First-principles data

Task: estimate the r2SCAN+rVV10 result for a self-trapped hole in C₁₄H₁₄Cl₂N₄Zn (space group P2₁, #4).
Answer: self-trapping energy E_ST 0.18 eV, height of the level above the top of the valence band 1.49 eV and lattice distortion energy 1.31 eV

Task: estimate the r²SCAN result for Ca and Mg on each other's sites in CaMg3(CO3)4 (space group R32) (charge: 0).
Answer: antisite pair formation energy (nearby sites) 1.25 eV